Task: estimate the r2SCAN+rVV10 result for the reaction LaCp3 → C15H14La* + H* (by C-H scission; LaCp3 = tris(cyclopentadienyl)lanthanum) on bare W(110) (1.13 nm² cell) (remark: crowded by its periodic images).
Answer: transition-state Bader charge of the reacting W atom 0.34 e, transition-state Bader charge of the reacting C atom -0.43 e and transition-state Bader charge of the reacting H atom -0.15 e

Task: estimate the r2SCAN+rVV10 result for the reaction MoCl5 → MoCl4* + Cl* at a full inhibitor layer of bis(dimethylamino)dimethylsilane (bound by SiMe2(NMe2)2 + 2 H* → SiC4H13N* + C2H7N; 2.0 per nm²), less one molecule per cell, on amorphous WO3 with 4.1 OH/nm² (model of the native oxide on W) (lateral cell area: 1.46 nm²) (remark: an unconfirmed saddle; one patch of a glass that a learned potential made).
Answer: transition-state Bader charge of the reacting W atom 3.01 e, transition-state Bader charge of the reacting O atom -1.07 e, transition-state Bader charge of the reacting Mo atom 2.22 e and transition-state Bader charge of the reacting Cl atom -0.56 e